First-principles data

When AlCCrY2 (P4/mmm) is calculated with DFT-r2SCAN, the absorption cross section per unit volume of a small sphere in water from 400 to 700 nm is 14 μm²/μm³ and the absorption cross section per unit volume of a small sphere in water from 700 to 1350 nm is 5.3 μm²/μm³.